First-principles data

| Compound | Space group | Theory | Result |
|---|---|---|---|
| tetragonal SrWO4 | - | r2SCAN | compliances at 0 K (S11 + S12) 6.85 1/TPa; compliances at 0 K (S13) -2.82 1/TPa; compliances at 0 K (S33) 11.7 1/TPa |
| eta-AuSn4 | Ccce | r2SCAN | compliances at 0 K (S11) 15.9 1/TPa; compliances at 0 K (S22) 19.8 1/TPa; compliances at 0 K (S33) 14.3 1/TPa; compliances at 0 K (S12) -7.41 1/TPa; compliances at 0 K (S13) -3.22 1/TPa; compliances at 0 K (S23) -5.99 1/TPa |
| Sr3Ga3SbSi2O14 | P321 | r2SCAN | compliances at 0 K (S11 + S12) 5.72 1/TPa; compliances at 0 K (S13) -2.16 1/TPa; compliances at 0 K (S33) 6.49 1/TPa |
| BaMgGe | P4/nmm | r2SCAN | compliances at 0 K (S11 + S12) 14.0 1/TPa; compliances at 0 K (S13) -5.98 1/TPa; compliances at 0 K (S33) 24.9 1/TPa |
| CdIn2SnAs4 | I-42m | r2SCAN+rVV10 | compliances at 0 K (S11 + S12) 13.7 1/TPa; compliances at 0 K (S13) -8.02 1/TPa; compliances at 0 K (S33) 21.9 1/TPa |
| stannite-type Cu2HgSnSe4 | - | r2SCAN | compliances at 0 K (S11 + S12) 17.0 1/TPa; compliances at 0 K (S13) -11.4 1/TPa; compliances at 0 K (S33) 28.7 1/TPa |
| tetragonal MgF2 | - | r2SCAN | compliances at 0 K (S11 + S12) 5.25 1/TPa; compliances at 0 K (S13) -1.63 1/TPa; compliances at 0 K (S33) 5.96 1/TPa |
| Ca2Rh5B4 | Fmmm | r2SCAN | compliances at 0 K (S11) 3.40 1/TPa; compliances at 0 K (S22) 5.01 1/TPa; compliances at 0 K (S33) 3.38 1/TPa; compliances at 0 K (S12) -0.93 1/TPa; compliances at 0 K (S13) -0.53 1/TPa; compliances at 0 K (S23) -1.40 1/TPa |
| TiPtSi | Pnma | r2SCAN | compliances at 0 K (S11) 4.53 1/TPa; compliances at 0 K (S22) 4.80 1/TPa; compliances at 0 K (S33) 3.50 1/TPa; compliances at 0 K (S12) -1.75 1/TPa; compliances at 0 K (S13) -0.85 1/TPa; compliances at 0 K (S23) -1.29 1/TPa |
| Fe5B3 | I4/mcm | r2SCAN | compliances at 0 K (S11 + S12) 2.49 1/TPa; compliances at 0 K (S13) -1.05 1/TPa; compliances at 0 K (S33) 3.81 1/TPa |
| α-GeTe | - | r2SCAN+rVV10 | compliances at 0 K (S11 + S12) 10.2 1/TPa; compliances at 0 K (S13) -5.10 1/TPa; compliances at 0 K (S33) 29.8 1/TPa |
| Mg2TeSe | I-42d | r2SCAN+rVV10 | compliances at 0 K (S11 + S12) 24.7 1/TPa; compliances at 0 K (S13) -17.1 1/TPa; compliances at 0 K (S33) 41.8 1/TPa |